Relaxed structures from a DFT study of the aqueous oxidation of the Si-B bond of SiH2(OH)-BH3⁻ (a cluster model of boron-doped silicon) by H2O2; 3 further explicit waters

They can include metastable forms and fragments. Learned potentials proposed many of the starting structures.

An intermediate (1 B, 14 H, 6 O and 1 Si atoms, charge -1, singlet), relaxed in B3LYP-D4 in a continuum of water:
22
pbc="F F F"
O -0.74 0.383 0.187
Si -0.076 -1.33 -0.05
B 0.416 -2.363 1.605
O 1.599 -0.43 -0.291
O 2.119 0.13 0.956
O 2.244 1.497 -1.98
O 0.401 2.674 -0.379
O -3.332 0.908 0.145
H -0.256 1.247 -0.019
H 0.244 -1.725 -1.476
H -1.58 -1.721 -0.205
H 0.278 -3.564 1.326
H 1.577 -2.189 2.022
H -0.384 -2.068 2.505
H 1.995 -0.642 1.556
H -1.73 0.535 0.16
H 1.922 1.276 -2.866
H 2.021 0.701 -1.41
H -0.236 3.233 -0.85
H 1.072 2.406 -1.059
H -3.746 0.649 -0.694
H -3.806 0.393 0.818
